First-principles data

Zr2NiCu(001) surface [P21/m], t_film = 11.9 Å; vdW-DF-C09; density of states within about 0.2 eV of the Fermi level 1.020 states/eV per atom
ZrCo2Ni4 [I4/mmm], (101) surface, 3.7 Å film; r2SCAN; net magnetic moment 0.7 μB per atom
Sn2As2Se5 [P-3m1]; HSE06; calculated widest gap near the Fermi level 0.321 eV; calculated gap between filled and empty levels 0.321 eV
Zr2S3 [R-3], point defect Sc_Zr (site 2 of 3), site fraction 1/16; AM05 (remark: doubtful: it includes the strain energy of another functional's geometry); substitution energy -0.6 eV
gadolinium orthoniobate (GdNbO4) [C2/c], point defect Ir_Nb, site fraction 1/4; HISS; calculated gap between filled and empty levels 2.434 eV; net spin moment of the cell 30 μB; largest spin moment on one atom 6.940 μB
SrMnZrN3 [P21/m]; r2SCAN (remark: doubtful); formation energy -1.1 eV per atom
ordered HfSe1.75S0.25 [Pm]; rVV10; formation energy -1.3 eV per atom
Ir7Rh2(11-20) surface [P-31m], t_film = 4.7 Å; PBEsol; density of states within about 0.2 eV of the Fermi level 1.582 states/eV per atom